DFT results

formula, case, method, remark, "log10(k∞,max/s⁻¹) at 200 °C", "log10(k∞,max/s⁻¹) at 300 °C", "log10(k∞,max/s⁻¹) at 400 °C"
gas-phase reaction TiMeCl3 → TiMeCl2 + Cl, -, a collision-limit estimate on r2SCAN-D4//PBE0-D3(BJ), not checked against measurements, -30.6, -22.2, -16.4
gas-phase reaction SiH2Br2 → SiH2Br + Br, -, a collision-limit estimate on ωB97M(2)//PBE0-D3(BJ), not checked against measurements, -25.7, -18.3, -13.0
the gas-phase reaction Cu(hfac)2(NH3) → Cu(hfac)2 + NH3, hfac: hexafluoroacetylacetonato, a collision-limit estimate on ωB97M(2)//PBE0-D3(BJ), not checked against measurements, 9.7, 10.9, 11.7
gas-phase reaction Cr(CO)5(PEt3) → Cr(CO)4(PEt3) + CO, -, a collision-limit estimate on CCSD(T)//PBE0-D3(BJ), not checked against measurements; the program warned about an electronic state, -1.2, 2.3, 4.7